Calculated properties

crystal, system, theory, greatest force pulling the Br back [eV/Å], rise of the Br at the greatest force [Å], angle of its flight from the normal (as the Br comes clear) [degrees], kinetic energy of its lateral motion (as the Br comes clear) [eV], kinetic energy of the slab (as the Br comes clear) [eV], largest displacement in the slab (as the Br comes clear) [Å]
Si(111):H (1 H per top Si) after H → Br exchange at 0.9 sites/nm², "recoil ejection of Br from the surface, one trajectory with 4.775 eV imparted along the outward normal to the topmost atom, Br, held to the surface by 1 Br-Si bond, 1.15 nm² surface cell at 0 K", r2SCAN molecular dynamics, 2.28, 0.73, 0, 0.00, 0.37, 0.28